Crystal; Space group; System; Theory; Remark; Result
ScSbCr₂O₆; No. 146; -; DFT (LDA); "not the ground state; doubtful: it includes the strain energy of another functional's geometry"; ΔH_f -2.33 eV per atom
Sr₂SeTe; No. 123; -; PBEsol on HSE06 bands + SOC; -; "spherically averaged electron mobility μ_n (300 K) 50.69 cm² V⁻¹ s⁻¹; basal-plane electron mobility at 300 K 58.47 cm² V⁻¹ s⁻¹; μ_e along c at 300 K 35.13 cm² V⁻¹ s⁻¹"
Ta₂Nb₂AsP₃; No. 8; -; DFT-HSE06; -; calculated energy band gap 0.00 eV
Ti₂NbNi; No. 65; -; MACE-MPA-0 (machine-learned potential); -; highest Γ-point phonon frequency of the simulation cell 233.0 1/cm
ZrSi₃C₄; No. 160; -; DFT-HSE06; doubtful: it includes the strain energy of another functional's geometry; ΔH_f -0.11 eV per atom
Al₄PAs₃; No. 25; -; GFN1-xTB (tight binding); -; bulk modulus B_0 69 GPa
Ba₄Ge₂SeS₇; No. 1; on the lattice of Ba4Si2SeS7; DFT-HSE06; -; calculated smallest valence-to-conduction band gap at the same k-point 3.202 eV
CdZn3S3Se; R3m; +1.5% shear strain between [0001] and [11-20]; DFT-r2SCAN; -; "total energy per atom referenced to zero strain 0.346 meV atom⁻¹; stress in shear 0.340 GPa"
CoRh₂Zn; No. 123; -; DFT-PBEsol; -; cell volume per atom 12.8 Å3/atom
YScIn₂N₄; No. 25; -3% uniaxial strain along [001]; DFT-r2SCAN; -; cell volume per atom 12.7 Å3/atom
CaPdRuSi₂; No. 119; -; DFT-HSE06; -; "elastic stiffness c33 198.7 GPa; elastic stiffness c44 76.59 GPa; Poisson's ratio (Hill) 0.233; aggregate compressional wave velocity V_P 6.326 km/s; polycrystalline transverse sound velocity 3.732 km/s; elastic Debye temperature θ_D 480.9 K"
AgInSn; No. 46; -; PET-OMat-S (machine-learned potential); -; "polycrystalline transverse sound velocity 1.507 km/s; elastic Debye temperature θ_D 175.2 K"